Within r2SCAN ΔSCF on r2SCAN+rVV10 geometries, a surface Ni atom (bonded to H and 9 Ni; level with the adsorbate-free surface's top heavy atom; one of 2 alike) beside the adsorbed product of the step NH3 → NH2* + H* (NH3 dissociates at a bond to H) on clean Ni(111) surface (adsorption density 1.20 nm⁻²) (remark: its calibration, in a metal, may not carry over; the product may have lower forms; about the mean of a spin-split line) is found to have a core-level Ni 2p3/2 binding energy (from the Fermi level, calibrated to one measured line) of 851.91 eV.

Within RPBE ΔSCF on r2SCAN+rVV10 geometries, a surface Ni atom (bonded to 4 Si, and to N of the adsorbate; 0.4 Å above the adsorbate-free surface's top heavy atom) beside intact adsorbed HfCp(NMe2)3 on NiSi(010) (clean surface, Pnma indexing, b = shortest axis) (adsorption density 0.44 nm⁻²) (remark: its lab check passed, but had no case like this; the thin slab distorts; the surface is metastable, as it has a lower form; its calibration, in a metal, may not carry over) is found to have a core-level Ni 2p3/2 binding energy (from the Fermi level, calibrated to one measured line) of 853.01 eV.

A Ni atom (in C3NiO3; bonded to 3 C, and to 3 Ir of the surface) of the adsorbed product of the step Ni(CO)4 → Ni(CO)3* + CO* on clean Ir(111) surface (adsorption density 0.98 nm⁻²) was studied in PBEsol ΔSCF on r2SCAN+rVV10 geometries (remark: its lab check passed, but had no case like this; its calibration, in a metal, may not carry over; the product may have lower forms; less sure for a transition metal in a compound), where its core-level Ni 2p3/2 binding energy (from the Fermi level, calibrated to one measured line) equals 852.98 eV.